1. MgCdZn2S4 [Amm2]: GW (G₀W₀@r2SCAN) calculated energy gap 3.28 eV
2. trigonal MoS5TeW2 [P3m1]: PBEsol+DMFT calculated energy gap 0.32 eV
3. monoclinic AuBrI3K5 [Cm]: PET-OMAD-S (machine-learned potential) polycrystalline transverse sound velocity 1.279 km/s, θ_D^el 124.2 K
4. tetragonal Al2Au4ScTi [P4/mmm]: MACE-MPA-0 (machine-learned potential) elastic constant C44 44.18 GPa, Poisson's ratio (Voigt–Reuss–Hill average) 0.394, aggregate compressional wave velocity V_P 3.790 km/s, polycrystalline transverse sound velocity 1.587 km/s, θ_D^el 206.8 K
5. monoclinic B3CTi2Zr4 [C2], in the Hf2Zr4B3C lattice: DFT (LDA) mean density of states in a window of roughly ±0.2 eV centred on E_F 0.709 states/eV per atom
6. cubic HfIn3N4 [Pm-3m], (110) plane strained biaxially by +0.8%: DFT-r2SCAN mean density of states in a window of roughly ±0.2 eV centred on E_F 0.265 states/eV per atom, energy relative to the unstrained structure 1.386 meV/atom, average in-plane normal stress (+ tensile, − compressive) 2.195 GPa
7. tetragonal ordered AlP0.5As0.5 [P-4m2], -3% biaxial strain in (110), no Poisson relaxation: DFT-HSE06 calculated minimum vertical band gap 1.923 eV
8. monoclinic AsBIn3P3 [Cm]: DFT-PBEsol ΔE_f -0.01 eV/atom
9. trigonal ordered Ga2.5Al0.5N2As [P3m1]: DFT-PBEsol (remark: without LO-TO splitting) maximum zone-center phonon frequency (no LO-TO splitting) 875 cm^-1
10. TiNi [Pnma]: DFT-r2SCAN ΔE_f -0.41 eV/atom; vs observed: TiNi (CsCl type, Pm-3m): formation enthalpy = -15.9 kcal/mol (298 K)
11. orthorhombic AlAs3Ga2 [Cmc21]: PET-OMat-S (machine-learned potential) bulk modulus B_0 62 GPa
12. tetragonal Al3As5Sb2 [I-4m2], at a pressure of 3 GPa: optB88-vdW mean density of states in a window of roughly ±0.2 eV centred on E_F 0.172 states/eV per atom